[r2SCAN meta-GGA] BrC₂Sc₂Ta (P6₃/mmc, hexagonal): shear modulus = 90 GPa, Young's modulus = 221 GPa
[r2SCAN meta-GGA] ZnBeSe2 (Pmn21): formation energy = -0.86 eV/atom
[r²SCAN+rVV10] AlLiSe₃SiTe (P1, triclinic): formation energy = -0.80 eV/atom
[r²SCAN+rVV10] CsLiO (P21/c): volume = 19.0 Å³/atom
[r²SCAN+rVV10] Ga₃InTe₄ (Pm, monoclinic): net magnetic moment = 0.00 μB/atom
[r2SCAN meta-GGA] BaBeGeO₄ (P2₁/c, monoclinic), (111) slab: surface energy = 0.88 J/m2
[r2SCAN meta-GGA] Al₄Nb₁₀Zn (P4₂/mnm, tetragonal): mean energy of a set of vacancies = 2.95 eV
[HSE06, as a correction to r²SCAN] LaO₄Ta (C2/c, monoclinic), (010) slab, against: SiC: ionisation energy by HSE06 = 7.91 eV, electron affinity by HSE06 = 2.26 eV